At the DFT-PBE level, the (11-20) surface of FePtNi2 (P-6m2) (7.9 Å film) shows a mean distance to the nearest neighbour of 2.470 Å, a distance between the film's outermost nuclei of 6.790 Å and a shortest distance between two atoms of 2.412 Å. At the DFT-PBEsol level, a rhombohedral lanthanum gallate(11-20) slab (R-3c) (8.3 Å film) shows a mean distance to the nearest neighbour of 2.016 Å, a distance between the film's outermost nuclei of 7.445 Å and a shortest distance between two atoms of 1.882 Å. According to DFT-PBE, a sphalerite-type cadmium selenide(110) slab (8.8 Å film) has a mean distance to the nearest neighbour of 2.622 Å, a distance between the film's outermost nuclei of 6.971 Å and a shortest distance between two atoms of 2.614 Å. According to DFT-PBEsol, a tetragonal ordered Sc0.8Al0.2N(110) slab (I4/m) (4.9 Å film) has a mean distance to the nearest neighbour of 2.033 Å, a distance between the film's outermost nuclei of 3.637 Å and a shortest distance between two atoms of 2.015 Å. At the DFT-PBEsol level, a MnP-type platinum monogermanide(010) slab (Pnma) (3.7 Å film) shows a mean distance to the nearest neighbour of 2.532 Å, a distance between the film's outermost nuclei of 2.853 Å and a shortest distance between two atoms of 2.532 Å. At the DFT-PBEsol level, a rhombohedral ordered LiAgCl1.5Br0.5(11-20) slab (R3m) (3.8 Å film) shows a mean distance to the nearest neighbour of 2.367 Å, a distance between the film's outermost nuclei of 2.751 Å and a shortest distance between two atoms of 2.319 Å. According to DFT-PBE, a tetragonal Ni2CoSi6(100) slab (I4/mmm) (3.8 Å film) has a mean distance to the nearest neighbour of 2.276 Å, a distance between the film's outermost nuclei of 2.833 Å and a shortest distance between two atoms of 2.211 Å. At the DFT-PBE level, an orthorhombic CoFe3B2(110) slab (Fmm2) (3.6 Å film) shows a mean distance to the nearest neighbour of 1.990 Å, a distance between the film's outermost nuclei of 2.585 Å and a shortest distance between two atoms of 1.823 Å.